First-principles data

low-density amorphous structure of InGaZnO4 at 5.53 grams per cubic centimetre, O atom (bonded to 3 Ga at 1.80 to 1.95 Å), defect-free, melt-quenched sample 7
functional: HSE06 on r²SCAN geometries
remark: such values missed their lab check; a learned potential made the glass
quadrupole coupling C_Q of ¹⁷O: 4.91 MHz